Simulation summary

1. ordered In$_{0.75}$Ga$_{0.25}$Sb (R3m): PET-MAD-S 1.6 (machine-learned potential) lowest optical phonon frequency at Γ (imaginary shown as negative) 19.75 1/cm
2. HfZrC2 (P4/mmm): r2SCAN meta-GGA lowest optical phonon frequency at Γ (imaginary shown as negative) 179.3 1/cm
3. hcp tin (P6$_{3}$/mmc), under an applied pressure of 3 GPa: SevenNet-0 (machine-learned potential) lowest optical phonon frequency at Γ (imaginary shown as negative) 34.81 1/cm
4. alpha-titanium, under biaxial strain of +1.6% in the (0001) plane: MEAM (force field) lowest optical phonon frequency at Γ (imaginary shown as negative) 174.8 1/cm
5. YLuO$_{3}$ (R32): DFT (PBE) lowest optical phonon frequency at Γ (imaginary shown as negative) 125.1 1/cm
6. HfOS (hafnium oxysulfide) (P2$_{1}$3): DFT-LDA lowest optical phonon frequency at Γ (imaginary shown as negative) 108.5 1/cm
7. LuScAl$_{2}$O$_{6}$ (I$\bar{4}$2m), constrained to the LaScAl$_{2}$O$_{6}$ lattice: r2SCAN meta-GGA lowest optical phonon frequency at Γ (imaginary shown as negative) -251.0 1/cm
8. Cd$_{2}$HgS$_{3}$ (P3m1), under biaxial strain of +1% in the (0001) plane: DFT (PBE) lowest optical phonon frequency at Γ (imaginary shown as negative) 26.50 1/cm
9. Sn$_{3}$SSe$_{2}$ (Immm): rev-vdW-DF2 lowest optical phonon frequency at Γ (imaginary shown as negative) -58.84 1/cm
10. Ga4B2N3Sb3 (Cm): PET-MAD-S 1.6 (machine-learned potential) lowest optical phonon frequency at Γ (imaginary shown as negative) -60.63 1/cm
11. Mn$_{6}$RuPdN$_{2}$ (P4/mmm): SevenNet-0 (machine-learned potential) lowest optical phonon frequency at Γ (imaginary shown as negative) -114.1 1/cm
12. Rb$_{3}$HI$_{2}$ (P4/mmm): PET-OMat-S+D3(BJ) (machine-learned potential) lowest optical phonon frequency at Γ (imaginary shown as negative) -44.17 1/cm
13. Ni$_{3}$Cu$_{3}$Sn$_{2}$ (Pmm2): SevenNet-0 (machine-learned potential) lowest optical phonon frequency at Γ (imaginary shown as negative) 77.99 1/cm
14. Hf$_{2}$Au (I4/mmm), under biaxial strain of -1.5% in the (001) plane: DFT (PBEsol) lowest optical phonon frequency at Γ (imaginary shown as negative) 88.79 1/cm
15. O3-type NaCrS2 (R-3m), -1% biaxial strain in the (0001) plane: DFT (PBEsol) lowest optical phonon frequency at Γ (imaginary shown as negative) 142.0 1/cm
16. Pb2ZrTiO6 (P4/mmm): DFT (PBEsol) lowest optical phonon frequency at Γ (imaginary shown as negative) -208.0 1/cm